Simulation summary

PET-MAD-S 1.6 (machine-learned potential) gives Ta₂W₃C₂N₃ (space group #38) (-3% biaxial strain in the (010) plane) a strain energy of 43.37 meV atom⁻¹ and an average in-plane normal stress (+ tensile, − compressive) of -22.84 GPa.
PET-MAD-S 1.6 (machine-learned potential) predicts that HfTi₂PdNi₃P₄ (space group #6) (-2% biaxial strain in the (001) plane) has a strain energy of 10.35 meV atom⁻¹ and an average in-plane normal stress (+ tensile, − compressive) of -6.057 GPa.
PBEsol gives Mg₅NiIn (space group #123) (+1.5% biaxial strain in the (001) plane) (remark: doubtful) a strain energy of 1.460 meV atom⁻¹.
PET-OMat-S (machine-learned potential) predicts that hexagonal Laves phase Mn2Co3Ge (space group P63/mmc) (-1.5% biaxial strain in the (11-20) plane, other dimensions held) has a strain energy of 5.309 meV atom⁻¹ and an average in-plane normal stress (+ tensile, − compressive) of -4.673 GPa.
PET-MAD-S 1.6 (machine-learned potential) predicts that CaRhCl₆ (space group #148) (+2.25% shear strain between [0001] and [11-20]) has a strain energy of 0.709 meV atom⁻¹ and a τ_shear of 0.407 GPa.
GFN1-xTB (tight binding) gives Ti₃HfC₄ (space group #65) (-3% biaxial strain in the (001) plane) a strain energy of 27.89 meV atom⁻¹ and an average in-plane normal stress (+ tensile, − compressive) of -15.07 GPa.
SevenNet-l3i5 (machine-learned potential) predicts that PdCuAsO (space group P4/nmm) (+1.5% biaxial strain in the (001) plane, other dimensions held) has a strain energy of 6.161 meV atom⁻¹ and an average in-plane normal stress (+ tensile, − compressive) of 3.690 GPa.
PBEsol gives Ba₂SrWO₆ (space group #12) (+1.5% biaxial strain in the (010) plane) a strain energy of 3.866 meV atom⁻¹ and an average in-plane normal stress (+ tensile, − compressive) of 2.816 GPa.
PET-OMat-S (machine-learned potential) predicts that IrCuZnGa (space group #119) (+2.4% biaxial strain in the (001) plane) has a strain energy of 4.695 meV atom⁻¹ and an average in-plane normal stress (+ tensile, − compressive) of 1.721 GPa.
r2SCAN gives Ga₂PAs (space group #8) (+2% biaxial strain in the (010) plane) a strain energy of 9.290 meV atom⁻¹ and an average in-plane normal stress (+ tensile, − compressive) of 3.377 GPa.
r2SCAN gives WO3 (space group P-421m) (+3% shear strain between [110] and [001]) a strain energy of 2.492 meV atom⁻¹ and a τ_shear of 1.890 GPa.
PET-OMat-S (machine-learned potential) gives AgCr₄MnSe₈ (space group #216) (-1.6% biaxial strain in the (001) plane) a strain energy of 2.687 meV atom⁻¹ and an average in-plane normal stress (+ tensile, − compressive) of -1.288 GPa.